Calculated properties

According to HSE06, substitutional As on the O site in monoclinic HfO$_{2}$ (on the 4e site with 3 Hf + 1 O neighbours at a mean 2.19 Å) (remark: a charge may not be stable; the host's gap may be too narrow; not checked against measurements) has a (3+/2+) charge transition level above the VBM of 2.66 eV, a (3+/2+) charge transition level below the CBM of 3.02 eV, a (2+/+) charge transition level above the VBM of 2.70 eV and a (2+/+) charge transition level below the CBM of 2.99 eV.